compound & space group & case & theory & remark & result \\
\hline
InAgSbS4 (103) & Imma & terminated by half a layer of Sb, with 3 S beneath & r²SCAN & - & tensile surface stress averaged over directions 0.2 N/m \\
SrLiN (001) & P42/mmc & terminated by half a layer of LiN, with Sr beneath & r²SCAN & - & surface energy 0.9 J/m2 \\
GaZn2O2N & Cmc21 & V_O & r²SCAN with HSE06 band edges & further charges may be stable & transition level above valence band (+2/0) 1.41 eV; transition level below conduction band (+2/0) 1.23 eV \\
quartz (SiO2) & P3221 & Mg_Si–Cu_i & PBE0 & Mg_Si–Cu_i can rearrange into a lower defect; the host may rearrange around Mg_Si(0) & binding energy (positive if they attract) (Mg_Si(0) + Cu_i(+2) → Mg_Si–Cu_i(+2)) 1.93 eV \\
CsNO3 & P31 & (11-20) surface, ending in O over half a plane of O, Cs2N2O2 (out of Cs3N3O2), 2 O (out of 3 O) and O, from the bulk band edges & HSE06 & - & electron affinity 1.7 eV \\
RbSn2P3O12 & R-3 & V_O, Wyckoff site 18f, x = 0.03, y = 0.83, z = 0.1 & r²SCAN with HSE06 band edges & - & transition level above valence band (+2/0) 2.91 eV; transition level below conduction band (+2/0) 2.79 eV; transition level above valence band (0/-1) 5.12 eV; transition level below conduction band (0/-1) 0.59 eV; transition level above valence band (-1/-2) 5.19 eV; transition level below conduction band (-1/-2) 0.51 eV \\
AlSe & P-6m2 & - & r²SCAN+rVV10 & - & exfoliation energy 14.3 meV/Å²; exfoliation energy 44 meV/atom; layer ionisation energy 6.07 eV; layer electron affinity 3.78 eV \\
VMgAgO4 (100) & Pnma & O-terminated, with V, Ag and 3 O beneath, from the bulk band edges & HSE06 & - & electron affinity 4.7 eV \\
Ni4BaO8 (01-15) & R-3m & terminated by 2 O, with 2 Ni beneath, from the bulk band edges & r²SCAN & - & electron affinity 5.7 eV \\
Cd3HgSe4 & Pmn21 & - & r²SCAN+rVV10 with HSE06 band edges & - & n type limit below conduction band -0.54 eV \\
Li(O2)4 & R-3m & (21-31) surface, ending in 2 O over 2 O and, on the other side, ending in 2 O over Li & r²SCAN+rVV10 & - & mean surface energy 0.29 J/m²; mean tensile surface stress averaged over directions -0.1 N/m \\
AgLaBaSe2S (011) & Cmcm & Ag-terminated, with Se beneath & r²SCAN+rVV10 & - & filled surface states above valence top 0.37 eV; tensile surface stress averaged over directions 0.7 N/m \\
MgCaOS (100) & Pca21 & Mg-terminated, with O beneath, from the bulk band edges & r²SCAN & - & ionization energy 5.2 eV \\
(InxGd1−x)2O3 (x = 0.375) & Ia-3 & random-alloy phase & r²SCAN & - & mean sizes of spin moments in atomic spheres (Gd) 6.84 μB \\
LaTlGeSe4 & Pbca & substitutional vanadium impurity at the Ge site, optimal growth conditions for forming the defect & r²SCAN+rVV10 with HSE06 band edges & - & formation energy with Fermi level in mid gap 0.66 eV \\
In7AlP8 & F-43m & In on Al's site, in the growth that favours it most & r²SCAN+rVV10 with HSE06 band edges & Its formation energy is below zero at every Fermi level, so either the crystal takes up this defect in bulk, or a competing phase that would limit it isn't listed & formation energy with Fermi level in mid gap -0.19 eV \\